- KLaCr₂O₆ in P4/mmm: PBE density of electronic states g(E) within roughly 0.2 eV on either side of the Fermi level 0.488 states/eV per atom, largest on-site spin moment 1.568 μ_B
- hcp Cu: PBE density of electronic states g(E) within roughly 0.2 eV on either side of the Fermi level 0.324 states/eV per atom, average electron speed at the Fermi level 9.967 10⁵ m/s
- rock-salt VH in Fm-3m: LDA density of electronic states g(E) within roughly 0.2 eV on either side of the Fermi level 0.778 states/eV per atom, average electron speed at the Fermi level 3.170 10⁵ m/s
- SnSiTe, 2D form: PBEsol density of electronic states g(E) within roughly 0.2 eV on either side of the Fermi level 0.419 states/eV per atom